Computed values

Formula	Symmetry	System	Theory	Remark	Result
Mo interstitial inside the layer of free-standing monolayer 2H-MoTe$_{2}$	-	-	rev-vdW-DF2	not checked against measurements	binding energy of the free neutral atom to the sheet (positive if bound) 4.58 eV
electron-impact cracking of CF$_{3}$CH$_{2}$CHF$_{2}$ gas to CHF$_{2}$CH$_{2}$CF$_{2}$⁺ + F + 2e⁻	-	parent molecule: 1,1,1,3,3-pentafluoropropane	PBE0-D3(BJ)//ωB97X-D3(BJ)	-	thermochemical onset at 0 K 13.23 eV
the reaction hfac* + CH3CH2OH* → Hhfac* + CH3CH2O* on Ru(0001)	-	Hhfac: hexafluoroacetylacetone (enol), hfac: hexafluoroacetylacetonate	rev-vdW-DF2	this method missed its lab check; a lower minimum lies just before the saddle; no saddle was found on the path	ΔE$_{max}$ of the proposed path vs. separately adsorbed reactants 0.09 eV
amorphous MoO$_{3}$ with 4.1 OH/nm² (model of the native oxide on Mo)	-	reaction Hf(OtBu)4 → HfC16H36O4(H)* (in which the surface's O-H bond parts, with what it took from the surface in brackets; Hf(OtBu)4 = tetrakis(tert-butoxo)hafnium), 1.46 nm² cell, gas at 10 Pa	transition-state theory on optB88-vdW//r2SCAN+rVV10	r2SCAN+rVV10 missed its lab check on sticking probabilities; no saddle was found; one patch of a glass that a learned potential made; the product can fall back, so it assumes a further step that takes 1 s	log10 of the site-normalised net rate (s⁻¹) at 150 °C, parallel reactions not considered 4.1; log10 of the site-normalised net rate (s⁻¹) at 250 °C, parallel reactions not considered 4.0; log10 of the site-normalised net rate (s⁻¹) at 350 °C, parallel reactions not considered 1.8; log10 of the site-normalised net rate (s⁻¹) at 450 °C, parallel reactions not considered -0.8
water-solvated [Ti(SO$_{3}$)(OH)$_{2}$(H$_{2}$O)$_{2}$] complex	-	distorted octahedral, singlet, ligand bound by 2 O; ligand, in any protonation state: sulfite	ωB97M-V/SMD//B3LYP-D4 with no outer waters	-	Ti IAO atomic charge 1.45 e; IAO charge on the SO$_{3}$ ligand -1.18 e; mean partial charge per coordinated hydroxide in the intrinsic atomic orbital basis -0.32 e; IAO group charge averaged over the water ligands 0.18 e; most positive IAO partial charge among the hydrogen atoms 0.447 e
O* adlayer on NiSi(010) (Ni/Si termination, b < a < c)	-	1.16 nm² cell	harmonic free energies on r2SCAN+rVV10//rev-vdW-DF2	not checked against measurements; rough, and ignores reactions; a lower bound, as no denser layer was counted	θ$_{eq}$(200 °C, 10 Pa O$_{2}$) 17.3 per nm²; θ$_{eq}$(300 °C, 10 Pa O$_{2}$) 17.3 per nm²; θ$_{eq}$(400 °C, 10 Pa O$_{2}$) 17.3 per nm²
alpha-Si$_{3}$N$_{4}$	-	point defect Pt$_\text{Si}$, on the 6c site with 4 N neighbours at a mean 1.74 Å, with the pure elements as reservoirs	rev-vdW-DF2 with HSE06 band edges	not checked against measurements	formation energy with the Fermi level at midgap 7.74 eV; most stable charge state with the Fermi level at midgap -1 e
MoSi2	I4/mmm	V on Mo's site	RPBE	not checked against measurements	formation energy above that of the most favorable V site, at the Mo-rich extreme where the formation energy of a native defect falls to zero 1.73 eV; formation energy above that of the most favorable V site, at the Si-rich extreme where the formation energy of a native defect falls to zero 0.00 eV; formation energy relative to the most stable V site, at the midpoint of the chemical potential range 0.00 eV
bare NiAl(110)	-	Cl atom (bonded to Al and 2 Ni of the surface) of reacted SiCl4 (split into Cl3Si (on Al and Ni) and Cl (on Al and Ni)), coverage 1.08 per nm²	PBEsol ΔSCF on r2SCAN+rVV10 geometries	its lab check passed, but had no case like this; other products may be lower	Fermi-referenced Cl 2p3/2 XPS binding energy calibrated to a single measured peak 198.95 eV
wurtzite AlN	No. 186	Ga$_\text{Al}$–O$_\text{N}$ pair, charge +1	DFT (r2SCAN)	such values missed their lab check	initial-state N 1s core-level shift (CLS) in binding energy vs. pristine bulk, mean over 3 atoms 2.4 Å from the defect centre 0.89 eV; initial-state N 1s core-level shift ΔE$_{B}$ with respect to the perfect crystal for the atom at 2.9 Å from the defect centre 0.61 eV; initial-state N 1s core-level shift ΔE$_{B}$ with respect to the perfect crystal for the atom at 3.2 Å from the defect centre 0.60 eV; initial-state N 1s core-level shift (CLS) in binding energy vs. pristine bulk, mean over 2 atoms 3.7 Å from the defect centre 0.55 eV; initial-state N 1s core-level shift (CLS) in binding energy vs. pristine bulk, mean over 2 atoms 3.9 Å from the defect centre 0.52 eV
reaction of HF with InCl$_{2}$(H$_{2}$O)–AsH$_{2}$ (model compound for InAs) that cleaves the In–As linkage in aqueous solution	-	3 further explicit waters, etchant at 1 mol/L, a path on which the metal first binds the new group	r2SCAN-D4/SMD//B3LYP-D4	this method missed its lab check; the change with temperature is unreliable; the metal has fewer neighbors than in many solids, so may react far more easily than its film; the metal may hold too few waters; ωB97M-V's barriers on metals are below measured ones	log10 of the pseudo-first-order Eyring rate constant per bond in s⁻¹ at 80 °C and 1 mol/L etchant 3.1
perovskite-type SrTiO$_{3}$/SrSnO$_{3}$ superlattice with (001) interfaces	-	1 and 1 cation planes in turn, stress-free, space group P1, pseudocubic axes a ≤ b	DFT (LDA)	the same calculation in PBEsol on the r2SCAN+rVV10 structure missed its lab check; its symmetry isn't settled	optical dielectric constant ε$_{opt}$ (E ∥ a) 5.14; electronic dielectric constant ε$_{∞}$ along b 5.16; high-frequency dielectric constant along c 5.02
single Nb adatom on a pseudomorphic Nb monolayer on W(110)	-	-	transition-state theory on PBEsol with r2SCAN+rVV10's prefactor	not checked against measurements; the added element's arrangement is assumed	hopping rate per path in the easiest direction at 25 °C 4e+07 s⁻¹; hopping rate per path in the easiest direction at 100 °C 3.5e+08 s⁻¹; hopping rate per path in the easiest direction at 250 °C 4.1e+09 s⁻¹; hopping rate per path in the easiest direction at 400 °C 1.6e+10 s⁻¹
one boron atom incorporated on the tungsten sublattice of tetragonal WSi$_{2}$ at 3.1 Å below the silicon-terminated (112) face	-	B relaxes off the site	rev-vdW-DF2	a host atom moved far off its site; metastable, as the impurity lies lower away from the site	h_B above the clean-surface top atomic plane -3.79 angstrom; off-site relaxation distance of boron 0.89 angstrom; B–Si NN distance 2.01 angstrom; B–W NN distance 2.42 angstrom; net Bader charge of B -1.22 e; maximal displacement magnitude among host atoms 1.36 angstrom
cubic ZnTe	No. 216	glide on (111) with slip vector 1/2[1$\bar{1}$0], in the shuffle set, with 2×10²⁰ free holes per cm³	PBEsol on r2SCAN geometries	not checked against measurements	unstable stacking energy, atoms relaxed laterally as well as along the fault normal 633 mJ/m²
h-BN (monolayer, free-standing), defect: Y_N	-	-	r2SCAN+rVV10 + spin-orbit coupling	the same atoms are lower as another defect; its spin or shape changed in this method; such values missed their lab check	trap level E$_{t}$ − E$_{v}$ (0/+1) 1.67 eV; (+1/0) charge transition level relative to the vacuum level -4.37 eV
amorphous InGaZnO_x (In/Ga/Zn molar ratio 2/1/2)	-	O atom (bonded to 2 In and 1 Ga; to 2 In, 1 Ga and 1 Zn without the defect; 2.61 Å from the defect) at an O vacancy (charge 0; the missing O was bonded to 1 In, 1 Ga and 1 Zn; nearest metals Zn at 1.7 Å, In at 1.8 Å, Ga at 2.4 Å, Zn at 2.9 Å and In at 3.2 Å)	HSE06 on r2SCAN geometries	such values missed their lab check; a learned potential made the glass	¹⁷O quadrupole coupling constant (C_Q) 2.54 MHz
α-cristobalite SiO$_{2}$(101) terminated by 4.9 non-geminal single silanol groups per nm²	-	reaction O-H* + Si(nPr)(OMe)3 → O-Si(nPr)(OMe)2* + MeOH (first ligand exchange), 1.63 nm² cell	HSE06-D3(BJ)//r2SCAN+rVV10	not checked against measurements	pre-reaction adsorption energy, negative when bound -1.12 eV; E(separated products) − E(separated reactants) -0.91 eV; best-site reaction energy including product desorption, from separated reactants to separated products (best of the sites found) -1.07 eV; E(adsorbed products) − E(separated reactants), before desorption -1.30 eV; desorption energy of the gaseous product 0.40 eV
amorphous InGaZnO_x (In/Ga/Zn molar ratio 4/2/3)	-	Zn atom (bonded to 5 O; 3.41 Å from the defect) at an O vacancy (charge 0; the missing O was bonded to 2 In and 1 Ga; nearest metals Ga at 1.4 Å, In at 1.8 Å, In at 2.3 Å, Zn at 2.7 Å and Zn at 3.4 Å)	DFT (r2SCAN)	such values missed their lab check; a learned potential made the glass	⁶⁷Zn quadrupolar coupling constant C_Q 19.2 MHz; asymmetry parameter of the nuclear quadrupole interaction 0.60
gaseous AlH2(NHtBu)⁻	-	doublet, anion of: (tert-butylamido)dihydridoaluminium	ωB97X-D3(BJ)	the ion is at best metastable	vibrational zero-point energy 4.083 eV
a free-standing (010) film of 6 cation layers cut from polar orthorhombic (Pca21) HfO2	-	polar axis c, with 1 × (O replaced by 2 F) on each face per 26 Å² cell	r2SCAN+rVV10	not checked against measurements	layer-resolved ECoN averaged over both slab faces, cation layer 1 from the surface 5.8; layer-resolved ECoN averaged over both slab faces, cation layer 2 from the surface 6.8; layer-resolved ECoN averaged over both slab faces, cation layer 3 from the surface 6.85
hydrogenated amorphous silicon carbide (a-SiC:H, 42 at.% H, Si$_{40}$C$_{44}$H$_{60}$ cell)	-	reaction Si-CH3 + H2 → Si-H + CH4 of one molecule with one Si-CH3 bond, at one 1.89 Å bond picked for a low transition state, with the attacked Si bonded to 3 C and 1 Si, and the leaving C to 3 H and 1 Si at angles of 107°, 107° and 119° to the bond	r2SCAN on r2SCAN+rVV10 geometries	barely checked against measurements; the glass is a bond-switching model; other bonds change too; probably about 0.2 eV too low, to judge by coupled cluster on molecules	energy of the activated complex relative to the free gas and the bare glass 2.73 eV; activation barrier ΔE‡ referenced to the molecule's most stable precursor state at the bond 2.31 eV
gaseous PCl2Br	-	name: bromodichlorophosphine	r2SCAN-D4//ωB97X-D3(BJ)	this method's mean absolute error is over its lab check's limit	vertical IE 9.93 eV
hexagonal GaN	-	point defect Re$_\text{Ga}$, net spin 1 μB at charge +3 and 2 μB at charge +2	hybrid DFT (HSE06)	such values missed their lab check	lattice relaxation energy in charge state +3, starting from the relaxed structure of charge state +2 0.61 eV; Huang-Rhys parameter for charge state +3, from the relaxed geometry of charge state +2 11; effective phonon energy ħΩ in charge state +3, along the +3/+2 configuration coordinate 49 meV; lattice relaxation energy in charge state +2, starting from the relaxed structure of charge state +3 0.62 eV; Huang-Rhys parameter for charge state +2, from the relaxed geometry of charge state +3 11; effective phonon energy ħΩ in charge state +2, along the +3/+2 configuration coordinate 50 meV
monoclinic ZrO$_{2}$	No. 14	F$_\text{O}$–F$_\text{i}$ pair, charge 0, on the O site with 3 Zr at 2.05 to 2.16 Å, atom: F with 1 F at 2.24 Å, 3 Zr at 2.27 to 2.44 Å and 7 O at 2.39 to 2.87 Å, part of the defect	HSE06 ΔSCF on r2SCAN geometries	such values missed their lab check, which had only other elements	F 1s core-level shift with respect to F_O in the +1 charge state -1.68 eV
amorphous InGaZnO_x (In/Ga/Zn molar ratio 5/1/3)	-	H atom (neighbours Zn at 1.74 Å (which has 3 O), In at 1.89 Å (5 O); nearest O at 2.59 and 2.61 Å) at an O vacancy holding two H (charge 0; as two H on metals; the missing O was bonded to 3 In and 1 Zn; nearest metals In at 2.0 Å, In at 2.5 Å, Zn at 2.5 Å, In at 2.7 Å and In at 2.8 Å)	DFT (r2SCAN)	such values missed their lab check, which had only other elements; a learned potential made the glass; includes a lasting rearrangement of the glass	²H quadrupole coupling C_Q (eQV_zz/h) 0.050 MHz; asymmetry parameter of the nuclear quadrupole interaction 0.42
2H-MoS$_{2}$	No. 194	point defect Sb$_\text{Mo}$	r2SCAN+rVV10	-	closest antimony–sulfur distance, charge state 0 2.49 angstrom; Δr(Sb) from the lattice site, q = 0 0.09 angstrom; closest antimony–sulfur distance, charge state -1 2.49 angstrom; Δr(Sb) from the lattice site, q = -1 0.07 angstrom
Hf(NH$_{2}$)I(ads) → Hf(NH)I(ads) + H(ads) on HfN(100) with mixed Hf/N termination	-	-	harmonic transition-state theory on r2SCAN+rVV10//rev-vdW-DF2	the same calculation in rev-vdW-DF2 missed its lab check on barriers; the program warned about an electronic state; the barrier may be too low, as DFT didn't follow the whole path	log10(k$_{1}$/s⁻¹), forward step, T = 200 °C 5.9; log10(k$_{1}$/s⁻¹), forward step, T = 300 °C 7.1; log10(k$_{1}$/s⁻¹), forward step, T = 400 °C 8.0; 300 °C reverse rate constant per site at unit coverages, log10(k/s⁻¹) 0.7
cubic MgAg$_{2}$Zn	No. 225	(111) top surface, current in that plane and perpendicular to [10-1], single crystal with fully diffuse surfaces	r2SCAN + a Boltzmann size-effect model	not checked against measurements; its bulk resistivity comes from a calculation that missed its lab check	resistivity of a 5 nm wide square wire at 295 K 20.6 μΩ·cm; resistivity of a 10 nm wide square wire at 295 K 12.8 μΩ·cm; resistivity of a 20 nm wide square wire at 295 K 8.72 μΩ·cm
a-GaZnO (Ga:Zn = 5:1)	-	Ga atom (neighbours O at 1.80, 1.85 and 1.90 Å; H at 1.58 Å; nearest metal Ga at 3.08 Å; 1.58 Å from the defect) at an O vacancy holding one H (charge +1; as H on metal; the missing O was bonded to 3 Ga; nearest metals Ga at 1.8 Å, Ga at 2.0 Å, Ga at 2.0 Å, Zn at 3.2 Å and Ga at 3.4 Å)	LAK on r2SCAN geometries	such values missed their lab check; a learned potential made the glass; includes a lasting rearrangement of the glass	gallium-71 quadrupolar coupling C_Q -21.9 MHz; asymmetry parameter of the nuclear quadrupole interaction 0.47
TaN	P-6m2	H trapped at a vacancy of Ta	DFT (r2SCAN)	not checked against measurements	log₁₀ c$_{v}$ for 50% H trapping at 100 °C (c$_{v}$ in vacancies per host atom) -18.8; log₁₀ c$_{v}$ for 50% H trapping at 400 °C (c$_{v}$ in vacancies per host atom) -10.7; log₁₀ c$_{v}$ for 50% H trapping at 800 °C (c$_{v}$ in vacancies per host atom) -7.0
graphite(0001) surface	-	one impact of a neutral 14 eV Ar atom, incident at 60° from the normal, on a line that passes 1.62 Å from C at the top and 0.99 Å from C at the top, slab at 0 K, depths below the host's highest atom, negative above it	r2SCAN molecular dynamics	one trajectory, not a mean	nearest-neighbor distance of the projectile at t = 1.3 fs 3.46 angstrom; nearest-neighbor distance of the projectile at t = 9.2 fs 3.14 angstrom; nearest-neighbor distance of the projectile at t = 17.1 fs 2.94 angstrom; nearest-neighbor distance of the projectile at t = 25.1 fs 2.63 angstrom; nearest-neighbor distance of the projectile at t = 33.3 fs 2.28 angstrom; nearest-neighbor distance of the projectile at t = 42 fs 2.22 angstrom